When NaBe4As2P (C2/m) is calculated with SevenNet-0 (machine-learned potential), the lowest optical phonon at the zone centre (negative if imaginary) is 63.85 cm⁻¹.
When C3H6S (P2_1/c) (external pressure of 1.5 GPa) is calculated with r²SCAN+D3(BJ), the lowest optical phonon at the zone centre (negative if imaginary) is 50.76 cm⁻¹.
We ran r2SCAN meta-GGA on Fe2TiSi3 (Cmmm) and found that its lowest optical phonon at the zone centre (negative if imaginary) is 128.4 cm⁻¹.
When CO2 (carbon dioxide) (P4_2/mnm) (external pressure of 3 GPa) is calculated with DFT-LDA, the lowest optical phonon at the zone centre (negative if imaginary) is 153.1 cm⁻¹.
We ran r2SCAN meta-GGA on UBi2O6 (P-3m1) (+1.5% biaxial strain in the (0001) plane) and found that its lowest optical phonon at the zone centre (negative if imaginary) is 61.39 cm⁻¹, its mean electronic relative permittivity is 7.023, its long-wavelength refractive index (mean over directions) is 2.650 and its birefringence (extraordinary less ordinary index) is -0.061.
When NbTa3Si2 (Cmcm) is calculated with PET-OMAD-S (machine-learned potential), the lowest optical phonon at the zone centre (negative if imaginary) is 42.38 cm⁻¹.
When MnRu2Al3 (P4/mmm) is calculated with DFT (PBEsol), the lowest optical phonon at the zone centre (negative if imaginary) is 121.9 cm⁻¹.
We ran MACE-MPA-0 (machine-learned potential) on ReRbO3Cl (P2_1/m) (remark: doubtful: it relaxed to a cell whose proportions differ from the given one's by over 8%) and found that its lowest optical phonon at the zone centre (negative if imaginary) is 23.56 cm⁻¹.